formula	symmetry	observed	method	result
CoSi	R3̄m, no. 166	-	DFT (PBEsol)	elastic constant C44 4.75 GPa; largest atomic spin magnetic moment 0.469 μB
CaFNSr	R3m, no. 160	-	PET-MAD-S 1.6 (machine-learned potential)	elastic constant C44 40.14 GPa; Poisson's ratio νH in the Hill approximation 0.225; isotropic aggregate VP 5.541 km/s; polycrystalline transverse sound velocity 3.302 km/s; Debye temperature derived from elastic moduli 421.6 K
BaCuO₆Te	P312, no. 149	-	SevenNet-0 (machine-learned potential)	elastic constant C44 29.21 GPa; Poisson's ratio νH in the Hill approximation 0.332; isotropic aggregate VP 4.758 km/s; polycrystalline transverse sound velocity 2.388 km/s; Debye temperature derived from elastic moduli 321.5 K
Al₃Cu₂Ni₂	R3m, no. 160	-	PET-OMat-S (machine-learned potential)	elastic constant C44 51.85 GPa; Poisson's ratio νH in the Hill approximation 0.328; isotropic aggregate VP 5.581 km/s; polycrystalline transverse sound velocity 2.823 km/s; Debye temperature derived from elastic moduli 401.0 K
HfZr4Ti2N7	R3m	-	SevenNet-l3i5 (machine-learned potential)	elastic constant C44 149.9 GPa; Poisson's ratio νH in the Hill approximation 0.287
AgAlGaNaO₄	I4̄, no. 82	-	MACE-MPA-0 (machine-learned potential)	elastic constant C44 51.42 GPa; highest Γ-point phonon frequency of the simulation cell 728.2 cm^-1; Poisson's ratio νH in the Hill approximation 0.322; isotropic aggregate VP 5.395 km/s; polycrystalline transverse sound velocity 2.765 km/s; Debye temperature derived from elastic moduli 387.9 K
Pt2PdGe4	R-3m	-	PET-MAD-S 1.6 (machine-learned potential)	elastic constant C44 38.43 GPa; Poisson's ratio νH in the Hill approximation 0.375; isotropic aggregate VP 3.939 km/s; polycrystalline transverse sound velocity 1.762 km/s; Debye temperature derived from elastic moduli 227.6 K
CoCrNi₂	P4/mmm, no. 123	-	PET-OMat-S (machine-learned potential)	elastic constant C44 149.5 GPa; Poisson's ratio νH in the Hill approximation 0.260; isotropic aggregate VP 6.264 km/s; polycrystalline transverse sound velocity 3.566 km/s; Debye temperature derived from elastic moduli 531.9 K
Cd₂GaLiSe₄	I4̄2m, no. 121	-	r2SCAN meta-GGA	elastic constant C44 25.52 GPa; highest Γ-point phonon frequency of the simulation cell 313.7 cm^-1; Poisson's ratio νH in the Hill approximation 0.331; isotropic aggregate VP 3.701 km/s; polycrystalline transverse sound velocity 1.860 km/s; Debye temperature derived from elastic moduli 209.2 K
Co₂CuNi₃	P3̄m1, no. 164	-	EAM (force field)	elastic constant C44 65.01 GPa; Poisson's ratio νH in the Hill approximation 0.309; isotropic aggregate VP 5.529 km/s; polycrystalline transverse sound velocity 2.908 km/s; Debye temperature derived from elastic moduli 433.6 K
BaPt2Au3	P6/mmm	-	DFT (PBEsol)	elastic constant C44 59.83 GPa; Poisson's ratio νH in the Hill approximation 0.335; isotropic aggregate VP 3.570 km/s; polycrystalline transverse sound velocity 1.777 km/s; Debye temperature derived from elastic moduli 217.4 K
CaSrTe₄	P4/nbm, no. 125	-	PET-MAD-S 1.6 (machine-learned potential)	elastic constant C44 20.39 GPa; highest Γ-point phonon frequency of the simulation cell 186.4 cm^-1; Poisson's ratio νH in the Hill approximation 0.264; isotropic aggregate VP 3.456 km/s; polycrystalline transverse sound velocity 1.956 km/s; Debye temperature derived from elastic moduli 201.6 K
AgHg₃O₆Sb	R3̄c, no. 167	-	SevenNet-l3i5+D3(BJ) (machine-learned potential)	elastic constant C44 20.01 GPa; Poisson's ratio νH in the Hill approximation 0.323; isotropic aggregate VP 3.016 km/s; polycrystalline transverse sound velocity 1.542 km/s; Debye temperature derived from elastic moduli 206.4 K
Na₂O₁₂Sc₂Sn₃Ti	R3, no. 146	-	MACE-MPA-0 (machine-learned potential)	elastic constant C44 70.38 GPa; highest Γ-point phonon frequency of the simulation cell 723.8 cm^-1; mixing enthalpy with respect to R3 NaScTi₂O₆ and R3 NaScSn₂O₆ 2.080 meV/atom; Poisson's ratio νH in the Hill approximation 0.283; isotropic aggregate VP 6.837 km/s; polycrystalline transverse sound velocity 3.760 km/s
TiNbRu2	P4/mmm	-	PET-OMAD-S (machine-learned potential)	elastic constant C44 77.62 GPa; Poisson's ratio νH in the Hill approximation 0.349; isotropic aggregate VP 5.795 km/s; polycrystalline transverse sound velocity 2.789 km/s; Debye temperature derived from elastic moduli 380.4 K
BFe₆Ga₂	P6̄2m, no. 189	-	DFT (PBEsol)	elastic constant C44 111.0 GPa; Poisson's ratio νH in the Hill approximation 0.288; isotropic aggregate VP 5.756 km/s; polycrystalline transverse sound velocity 3.142 km/s; Debye temperature derived from elastic moduli 469.3 K
AgAu₄Ca₂Ga₃	P4̄m2, no. 115	-	PET-OMAD-S (machine-learned potential)	elastic constant C44 16.17 GPa; Poisson's ratio νH in the Hill approximation 0.418
MgSc₂Se₄	P4̄2m, no. 111	-	SevenNet-0 (machine-learned potential)	elastic constant C44 14.20 GPa; Poisson's ratio νH in the Hill approximation 0.356; isotropic aggregate VP 3.605 km/s; polycrystalline transverse sound velocity 1.705 km/s; Debye temperature derived from elastic moduli 184.2 K
Sc₂Y₃	R3̄m, no. 166	-	PET-OMat-S (machine-learned potential)	elastic constant C44 16.84 GPa; Poisson's ratio νH in the Hill approximation 0.298; isotropic aggregate VP 3.969 km/s; polycrystalline transverse sound velocity 2.127 km/s; Debye temperature derived from elastic moduli 229.8 K
BaSeSrTe	R3m, no. 160	-	PET-OMAD-S (machine-learned potential)	elastic constant C44 31.09 GPa; Poisson's ratio νH in the Hill approximation 0.247; isotropic aggregate VP 3.601 km/s; polycrystalline transverse sound velocity 2.088 km/s; Debye temperature derived from elastic moduli 209.9 K
ZrRhAg2	I4/mmm	-	SevenNet-0 (machine-learned potential)	elastic constant C44 46.40 GPa; Poisson's ratio νH in the Hill approximation 0.394; isotropic aggregate VP 4.446 km/s; polycrystalline transverse sound velocity 1.858 km/s; Debye temperature derived from elastic moduli 241.2 K
Bi₃In₃Se₈	R3̄m, no. 166	-	PET-OMAD-S (machine-learned potential)	elastic constant C44 10.74 GPa; Poisson's ratio νH in the Hill approximation 0.394; isotropic aggregate VP 3.125 km/s; polycrystalline transverse sound velocity 1.309 km/s; Debye temperature derived from elastic moduli 142.1 K
SbSiTi	P4/nmm, no. 129	-	PET-OMAD-S (machine-learned potential)	elastic constant C44 101.3 GPa; Poisson's ratio νH in the Hill approximation 0.204; isotropic aggregate VP 5.992 km/s; polycrystalline transverse sound velocity 3.655 km/s; Debye temperature derived from elastic moduli 462.9 K
GeS₂-II	-	GeS2 (amorphous): Debye temperature 170 K (low-temperature limit)	MACE-MPA-0 (machine-learned potential)	elastic constant C44 21.30 GPa; Poisson's ratio νH in the Hill approximation 0.232; isotropic aggregate VP 3.747 km/s; polycrystalline transverse sound velocity 2.213 km/s; Debye temperature derived from elastic moduli 248.5 K
BaGa₅	P6/mmm, no. 191	-	MACE-MPA-0 (machine-learned potential)	elastic constant C44 0.76 GPa; Poisson's ratio νH in the Hill approximation 0.431
BeS₂Se₂Zn₃	R3m, no. 160	-	SevenNet-0 (machine-learned potential)	elastic constant C44 25.63 GPa; Poisson's ratio νH in the Hill approximation 0.311; isotropic aggregate VP 4.972 km/s; polycrystalline transverse sound velocity 2.605 km/s; Debye temperature derived from elastic moduli 317.4 K
AsP₃	R3, no. 146	-	HSE06 hybrid DFT	elastic constant C44 44.45 GPa; Poisson's ratio νH in the Hill approximation 0.247; isotropic aggregate VP 4.746 km/s; polycrystalline transverse sound velocity 2.749 km/s; Debye temperature derived from elastic moduli 333.5 K
KHI2	I4/mcm	-	PBEsol0	elastic constant C44 4.08 GPa; Poisson's ratio νH in the Hill approximation 0.271; isotropic aggregate VP 2.278 km/s; polycrystalline transverse sound velocity 1.277 km/s; Debye temperature derived from elastic moduli 131.2 K
Cd2STe	I-42d	-	PET-OMat-S+D3(BJ) (machine-learned potential)	elastic constant C44 20.27 GPa; Poisson's ratio νH in the Hill approximation 0.373; isotropic aggregate VP 3.451 km/s; polycrystalline transverse sound velocity 1.551 km/s; Debye temperature derived from elastic moduli 168.4 K
Ni₂O₅Y₂	P4₂/m, no. 84	-	r2SCAN meta-GGA	elastic constant C44 50.02 GPa; Poisson's ratio νH in the Hill approximation 0.317; isotropic aggregate VP 6.670 km/s; polycrystalline transverse sound velocity 3.455 km/s; Debye temperature derived from elastic moduli 511.9 K
Co₂Rh	P4/nmm, no. 129	-	SevenNet-l3i5 (machine-learned potential)	elastic constant C44 172.3 GPa; Poisson's ratio νH in the Hill approximation 0.320; isotropic aggregate VP 6.162 km/s; polycrystalline transverse sound velocity 3.170 km/s; Debye temperature derived from elastic moduli 463.5 K
CuScSe₂	P3m1, no. 156	-	r2SCAN meta-GGA	elastic constant C44 25.49 GPa; Poisson's ratio νH in the Hill approximation 0.315; isotropic aggregate VP 4.743 km/s; polycrystalline transverse sound velocity 2.463 km/s; Debye temperature derived from elastic moduli 297.9 K